Simulation summary

- tantalum carbosulfide [R3m]: DFT (PBE) ΔE_f -0.69 eV/atom
- Si4BC5 [I-4]: r2SCAN meta-GGA ΔE_f -0.06 eV/atom
- CsCl-type ZnRh: r2SCAN meta-GGA ΔE_f -0.43 eV/atom
- Ho2Ge2O7 [P41212]: r2SCAN meta-GGA ΔE_f -2.88 eV/atom
- LiAlTe2O6 [P21]: r2SCAN meta-GGA ΔE_f -1.82 eV/atom
- ThK2Cs3P3 [C2/m]: r2SCAN+rVV10 ΔE_f -0.64 eV/atom
- RbNa2O2H [I4mm]: r2SCAN meta-GGA ΔE_f -1.34 eV/atom
- Ru2TaZr [Fm-3m]: r2SCAN meta-GGA ΔE_f -0.52 eV/atom
- sodium hydrogen selenide [P63mc]: r2SCAN meta-GGA ΔE_f -0.62 eV/atom; vs experimental value: NaHSe (phase not stated): formation enthalpy -27.8 kcal/mol, or -0.402 eV/atom (298 K)
- InHgRh3Sc [P3m1]: r2SCAN meta-GGA ΔE_f -0.60 eV/atom
- antimony trioxide [Pnma]: r2SCAN meta-GGA ΔE_f -1.39 eV/atom; vs experimental value: Sb2O3 (phase not stated): formation enthalpy -166.5 kcal/mol, or -1.444 eV/atom (298.16 K)
- CeLa2O5 [R-3m], no spin: r2SCAN meta-GGA ΔE_f -3.69 eV/atom
- BaPbSe2 [R-3m]: r2SCAN+rVV10 ΔE_f -1.51 eV/atom
- PbLi2F4 [I-42m]: r2SCAN meta-GGA ΔE_f -2.68 eV/atom
- barium tetrafluoroborate [C2/m]: r2SCAN meta-GGA ΔE_f -3.50 eV/atom
- ScMgRuAg2 [I4mm]: r2SCAN meta-GGA ΔE_f -0.26 eV/atom
- Pt3ScH [Pm-3m]: r2SCAN meta-GGA ΔE_f -0.79 eV/atom
- Au2YCa [Fm-3m]: r2SCAN meta-GGA ΔE_f -0.86 eV/atom
- In2Bi2Te3Se2 [R-3m]: optB86b-vdW ΔE_f -0.32 eV/atom
- Pb3TiO6 [P4bm]: DFT (PBEsol) ΔE_f -1.65 eV/atom
- MoCu2Te4 [I-42m]: r2SCAN+rVV10 ΔE_f -0.12 eV/atom
- Ca4LiB3N6 [Im-3m]: HSE06 hybrid DFT ΔE_f -1.18 eV/atom
- SnMgLi2Te4 [Pmn21]: r2SCAN+rVV10 ΔE_f -0.76 eV/atom
- cubic germanium telluride: r2SCAN meta-GGA ΔE_f 0.00 eV/atom; vs experimental value: GeTe (R3m): formation enthalpy -33.5 kJ/mol
- cesium hydrosulfide [P4/nmm]: r2SCAN+rVV10 ΔE_f -0.95 eV/atom; vs experimental value: CsHS (Pm-3m): formation enthalpy -263.2 kJ/mol
- sodium bismuth fluoride [P3]: rev-vdW-DF2 ΔE_f -2.67 eV/atom
- Ag3AsBr6 [C2/m]: r2SCAN meta-GGA ΔE_f -0.43 eV/atom
- LiGeI3 [R3c]: r2SCAN+rVV10 ΔE_f -0.69 eV/atom
- Al4Cu2CoFe2 [I4/mmm]: r2SCAN meta-GGA ΔE_f -0.26 eV/atom
- PdAgPb4 [I422]: r2SCAN meta-GGA ΔE_f -0.09 eV/atom
- tantalum pentoxide [I-4]: DFT (PBEsol) ΔE_f -2.88 eV/atom; vs experimental value: Ta2O5 (β): formation enthalpy -489 kcal/mol, or -3.029 eV/atom (powder, 298.15 K, combustion bomb calorimetry)
- SnZn2Te4 [I-4]: HSE06 hybrid DFT ΔE_f -0.41 eV/atom